DFT results

[LDA] VMn2Al [P42/mmc] (remark: doubtful: the average over energy may be far from the value at the Fermi level itself, and can even change the other way): spin polarization near the Fermi level = -62.52 %
[PBE] Ba2TiSnO6 [Pmm2], ε_biax = +0.75% in the (001) plane: unit-cell edge length a = 4.129 Å, unit cell dimension b = 8.201 Å, lattice parameter c = 4.152 Å, crystal density = 6.345 g/cm^3, avg. NN distance r_NN = 2.153 Å, shortest Ti–neighbor distance in the first coordination shell = 1.817 Å
[PBEsol] InZnSiN3 [Cc], ε_biax = -1.2% in the (001) plane: computed electronic band gap = 1.6 eV
[vdW-DF-C09] Cu2NiAg [R3m]: D(E) averaged from about 0.2 eV below to about 0.2 eV above E_F = 0.535 states/eV per atom, Fermi velocity averaged over the Fermi surface = 5.398 10⁵ m/s